Calculations on trigonal Ga8P4As3Sb (P3m1) with r2SCAN yield a formation energy of -0.41 eV/atom.
With BLYP, we obtain for rhombohedral Al2Co3 (R-3m) a density of states within about 0.2 eV of the Fermi level of 1.083 states/eV per atom, a spin polarisation near the Fermi level of -68.49 % and a largest spin moment on one atom of 0.854 μB.
With optB86b-vdW, we obtain for rhombohedral InSc2Se (R3m) (constrained to the Sc2InS lattice) a computed band gap of 0.00 eV.
Calculations on WC-type ZrTe (+3% uniaxial strain parallel to [1-100]) with r2SCAN yield an energy relative to the unstrained cell of 6.268 meV/atom and a uniaxial stress, positive in tension of 2.805 GPa.
Calculations on orthorhombic Pb4SSe2Te (Imma) (62% unlike-species pairs, Imma ordering) with r2SCAN yield a mean electron effective mass of 0.17 m_e.
Calculations on rhombohedral TbNaS2 (R-3m) with HSE06 yield a volume of 23.0 Å³/atom.
Calculations on orthorhombic Ru5Mo (Cmmm) (at 1.5 gigapascals) with r2SCAN yield a volume of 13.9 Å³/atom.
Calculations on hexagonal FeNi3 (P6_3/mmc) with PBEsol yield a Poisson's ratio (Hill average) of 0.308, a longitudinal speed of sound in a polycrystal of 6.283 km/s, a transverse speed of sound in a polycrystal of 3.308 km/s and an elastic Debye temperature of 501.4 K. Experimentally, FeNi3 (phase not stated) has a Debye temperature of 400 K (calorimetric, approximate value, specific heat).
Calculations on monoclinic Bi4SiS4 (Cc) with r2SCAN yield a mean distance from the Bi site to its first shell of neighbours of 3.247 Å.
Calculations on tetragonal Co2RuTa (I4/mmm) ((001) in-plane biaxial strain of -1.6%) with mBEEF yield a density of states within about 0.2 eV of the Fermi level of 0.684 states/eV per atom and a mean Fermi velocity of 3.523 10⁵ m/s.
Calculations on CaCoFeGe2 (I-4m2) (on the lattice of CaIrFeGe2) with PBEsol yield a density of states within about 0.2 eV of the Fermi level of 0.632 states/eV per atom, a spin polarisation near the Fermi level of -28.15 %, a largest spin moment on one atom of 0.672 μB, a magnetocrystalline anisotropy per volume (positive for an easy axis) of -0.380 MJ/m³ and an orbital moment of the most magnetic element of 0.019 μB.
With r2SCAN, we obtain for monoclinic Cr2Ti3N4 (C2/m) (at 4 gigapascals) a volume of 9.6 Å³/atom.
With BEEF-vdW, we obtain for tetragonal CuSrGe3 (I4mm) a formation energy of -0.30 eV/atom.
With PBEsol, we obtain for tetragonal MoZr7 (I4/mmm) a volume of 20.9 Å³/atom.
With HSE06+D3, we obtain for trigonal SnAl2MgO6 (P-3m1) (at 4.5 gigapascals) a volume of 10.6 Å³/atom.
With r2SCAN, we obtain for γ-ZrH ((001) in-plane biaxial strain of +1.6%) a computed band gap of 0.00 eV.